- Ag2InGaSe4 (I-42m): r²SCAN lowest optical phonon at the zone centre (negative if imaginary) 33.82 cm⁻¹
- YPd (Cmcm): GGA-PBEsol lowest optical phonon at the zone centre (negative if imaginary) 93.83 cm⁻¹
- NaCuC2 (P4/mmm): HISS+SOC lowest optical phonon at the zone centre (negative if imaginary) 104.7 cm⁻¹
- zircon-type HfSiO4, under biaxial strain of +1% in the (110) plane: GGA-PBEsol lowest optical phonon at the zone centre (negative if imaginary) 140.8 cm⁻¹
- LaY2NC2 (P-3m1), under biaxial strain of +1% in the (0001) plane: GGA-PBEsol lowest optical phonon at the zone centre (negative if imaginary) 105.9 cm⁻¹
- IrPdCuGa (F-43m), -2% biaxial strain in the (001) plane: GGA-PBEsol lowest optical phonon at the zone centre (negative if imaginary) 134.8 cm⁻¹
- Mg3CdZn2S6 (P3m1): GGA-PBEsol lowest optical phonon at the zone centre (negative if imaginary) 35.10 cm⁻¹, mean electronic relative permittivity 5.066, mean lattice thermal conductivity at 300 K 8.765 W/(m K), lattice thermal conductivity across the c axis at 300 K 11.09 W/(m K), mean lattice thermal conductivity at 300 K with a single isotope of each element 9.104 W/(m K), long-wavelength refractive index (mean over directions) 2.251
- L12-ordered Fe3Pt, +2.4% biaxial strain parallel to (110), zero out-of-plane strain: MEAM (force field) lowest optical phonon at the zone centre (negative if imaginary) 129.8 cm⁻¹